DFT results

Within PBE, Sc2AsPO8 (I-4m2) (remark: doubtful) is found to have a CBM effective mass of 0.90 m₀.